Simulation summary

According to PBEsol, rhombohedral OsBaF6 (R-3m) (at a pressure of 10 GPa) has a magnetization M of 0.2 μ_B/atom.